Computed values

With r2SCAN meta-GGA, we obtain for rhombohedral Ge1 Ru3 Sc4 (space group R-3m, No. 166) an ε1 at 633 nm of -0.81 and an Im(ε) at 633 nm of 14.
Calculations on orthorhombic Nb1 Se5 (space group Cmcm, No. 63) with r2SCAN+rVV10 yield an ε1 at 633 nm of 0.95 and an Im(ε) at 633 nm of 7.4.
With r2SCAN meta-GGA, we obtain for CaPt2Ga5 (space group Immm) an ε1 at 633 nm of -7.0 and an Im(ε) at 633 nm of 26.
Calculations on cubic Ag1 Al1 Mg1 Zn1 (space group F-43m, No. 216) with r2SCAN meta-GGA yield an ε1 at 633 nm of -43 and an Im(ε) at 633 nm of 29.
With r2SCAN meta-GGA, we obtain for orthorhombic Mg3 Rh2 Zn1 (space group Cmmm, No. 65) an ε1 at 633 nm of -9.4 and an Im(ε) at 633 nm of 14.
Calculations on orthorhombic Cu2 Si3 Zr2 (space group Cmcm, No. 63) with r2SCAN meta-GGA yield an ε1 at 633 nm of 8.6 and an Im(ε) at 633 nm of 23.
With r2SCAN meta-GGA, we obtain for SrRhPtGe2 (space group P4/nmm) an ε1 at 633 nm of -10 and an Im(ε) at 633 nm of 19.
Calculations on tetragonal Al1 Ge1 Hf4 (space group P4/mcc, No. 124) with r2SCAN meta-GGA yield an ε1 at 633 nm of 4.5 and an Im(ε) at 633 nm of 14.